DFT results

When a surface Si atom (bonded to O and 2 C, and to O of the adsorbate; 1.8 Å below the adsorbate-free surface's top heavy atom) beside reacted O3 (turned into CH3O3 (with CH3 from the slab, on Si)) on amorphous SiO2 with 2.1 OSiMe3 and 2.1 OH per nm² (coverage 0.69 per nm²) is calculated with r²SCAN on r²SCAN+rVV10 geometries (remark: one small patch, and a learned potential made the glass; the surface is metastable, as it has a lower form; other products may be lower), the Q_Bader of Si (ground state) is 2.98 e and the QTAIM charge of Si in the presence of the core hole, including the hole's charge is 2.54 e.